First-principles data

Calculations on LuTe (P63/mmc) with PBE yield a ΔH_f of -1.12 eV atom⁻¹.

Calculations on rhombohedral NbSiC2 (R3m) with SevenNet-l3i5 (machine-learned potential) yield a modulus of rigidity (Hill average) of 66.93 GPa, a polycrystalline Young's modulus (Hill) of 179.7 GPa, a C11 of 308.8 GPa, a C12 of 127.3 GPa, a C13 of 124.4 GPa and a C33 of 337.4 GPa.

Calculations on the wurtzite H4NF(10-10) surface (film 7.5 angstroms in thickness) with PBEsol yield an ionization energy of 6.53 eV.

With SevenNet-0 (machine-learned potential), we obtain for HgPb2SnS4 (P2/m) (remark: doubtful: the cell and its end members may not have kept one structure) a mixing energy relative to Pb3SnS4 and Hg3SnS4 in the Cmmm structure of 20.17 meV atom⁻¹.

With PBE, we obtain for neutral Ga on the Sb site in monoclinic In2GaAs2Sb (Cm) (30-atom supercell) an average outward displacement of the defect's nearest neighbors of -0.136 angstrom and a max. displacement of host atoms of 0.168 angstrom.

With PET-OMat-S (machine-learned potential), we obtain for PdNiIn3 (P3m1) a mean atomic volume of 19.5 Å³ per atom.

With r2SCAN+D3(BJ), we obtain for a free-standing 2D crystal of trigonal GeSSe (P3m1) (2L) a theoretical energy band gap of 0.22 eV.

Calculations on the (100) surface of GeSnO4 (Cmmm) (13.1 Å film) with HSE06@PBE yield a theoretical energy band gap of 2.11 eV.

With PBEsol, we obtain for a neutral Ge vacancy defect (site 3 of 3) in rhombohedral Ge3Si5 (R3m) (supercell of 32 atoms, under germanium-rich conditions) (remark: doubtful) a formation energy of 3.14 eV.

With PBE, we obtain for the trigonal AlB3N4(11-20) surface (P3m1) (film 4.1 angstroms in thickness) an average nearest-neighbor distance ⟨d_NN⟩ of 1.527 angstrom, a film thickness t from the outermost nuclear positions of 3.167 angstrom and a shortest interatomic contact of 1.424 angstrom.

Calculations on the cubic Co2FeSi(110) surface (Fm-3m) (film 6.0 angstroms in thickness) with PBE yield a magnetization M of 1.21 μB per atom.

Calculations on monoclinic PtCu2 (C2/m) with MEAM (force field) yield a mean atomic volume of 13.0 Å³ per atom.

With r2SCAN, we obtain for Si substituting for Al (site 1 of 3) in Al3GaO6 (Cm) (1 in 9) (remark: doubtful: it includes the strain energy of another functional's geometry) a substitution energy E_sub of 4.67 eV.

Calculations on the monoclinic Ga2AsP(010) surface (Cm) (film 11.7 angstroms in thickness) with MACE-MPA-0+D3(BJ) (machine-learned potential) yield a γ_surf of 0.85 J/m².

With HSE06, we obtain for the α-lead dioxide(100) surface (film 7.6 angstroms in thickness) an EA of 7.35 eV.

With PBE, we obtain for Na substituting for K in KLaF4 (Pmn21) (1 in 4) a substitution energy E_sub of 0.27 eV.

With r2SCAN, we obtain for neutral Si on the Ta site in orthorhombic Ta2NbSi6 (C222) (36-atom supercell) an average outward displacement of the defect's nearest neighbors of 0.002 angstrom and a max. displacement of host atoms of 0.265 angstrom.

With revTPSS, we obtain for the (11-20) surface of Al4PAs2Sb (R3m) (4.1 Å film) (remark: doubtful: it includes the strain energy of another functional's geometry) a γ_surf of 0.55 J/m².

Calculations on the (110) surface of SnSSe (I41md) (7.9 Å film) with LDA yield an EA of 5.32 eV.

With PBE, we obtain for a neutral Mg vacancy defect in cubic MgZn3O4 (P-43m) (32-atom supercell) an average outward displacement of the defect's nearest neighbors of 0.211 angstrom and a max. displacement of host atoms of 0.211 angstrom.

Calculations on AcH2 (Fm-3m) with LDA+SOC yield a DOS near E_F (about ±0.2 eV) of 0.301 states/eV per atom and a ⟨v_F⟩ of 5.649 10⁵ m/s.

Calculations on the trigonal InScNBi(11-20) surface (P3m1) (film 3.6 angstroms in thickness) with PBE (remark: doubtful: the cells may differ in a second way, such as a distortion that only some of them made, so their differences needn't come from the stated change) yield an average nearest-neighbor distance ⟨d_NN⟩ of 2.383 angstrom, a film thickness t from the outermost nuclear positions of 2.499 angstrom and a shortest interatomic contact of 1.984 angstrom.

Calculations on a free-standing 2D crystal of monoclinic SnGeSe4 (P2/m) (1 monolayer) with r2SCAN+D3(BJ) yield an EA of 5.58 eV.

Calculations on a free-standing 2D crystal of orthorhombic C (carbon) (Fmmm) (1 monolayer) with r2SCAN+rVV10 yield an average nearest-neighbor distance ⟨d_NN⟩ of 1.418 angstrom, a vertical distance between the top and bottom atoms of 0.000 angstrom and a lattice constant a of 2.456 angstrom.

With revPBE, we obtain for a (001) slab of tetragonal Fe2As (diiron arsenide) (P4/nmm) (film 11.6 angstroms in thickness) a DOS near E_F (about ±0.2 eV) of 0.882 states/eV per atom, an electron spin polarization in an energy window around E_F of -37.73 % and a max. atomic spin moment m_s of 2.476 μB.

Calculations on hexagonal Li9Si4 (P63/mmc) with PET-OMat-S (machine-learned potential) yield a C44 of 24.12 GPa, a highest Γ-point phonon frequency of the simulation cell of 486.2 cm⁻¹, a ν (Hill average) of 0.194, a longitudinal sound velocity v_l (polycrystalline) of 7.211 km s⁻¹, a speed of sound (shear waves, polycrystal) of 4.441 km s⁻¹ and an elastic-constant Debye temperature T_D of 593.1 K.

Calculations on a neutral C vacancy defect in rhombohedral Ge3C (R3m) (28-atom supercell) with PBEsol yield a DOS near E_F (about ±0.4 eV) of 0.192 states/eV per atom.

With PET-MAD-S 1.6 (machine-learned potential), we obtain for trigonal MgHgZnTe3 (P3m1) a modulus of rigidity (Hill average) of 15.74 GPa, a polycrystalline Young's modulus (Hill) of 41.74 GPa, a C11 of 63.89 GPa, a C12 of 28.24 GPa, a C13 of 25.50 GPa and a C33 of 73.86 GPa.

Calculations on tetragonal Pd4Se (P-421c) with PBEsol yield a mean atomic volume of 15.4 Å³ per atom.

With MACE-MPA-0 (machine-learned potential), we obtain for As on the Se site in hexagonal WSeTe (P-6m2) (substituted fraction x = 1/8) (remark: doubtful: it includes the strain energy of another functional's geometry) a substitution energy E_sub of 1.26 eV.

With PBEsol, we obtain for a (010) slab of orthorhombic Ta2O5 (tantala) (Pmmn) (film 13.1 angstroms in thickness) an ionization energy of 5.67 eV.

Calculations on orthorhombic NbWMo2 (Cmm2) with PET-MAD-S 1.6 (machine-learned potential) yield a bulk modulus B_0 of 179 GPa.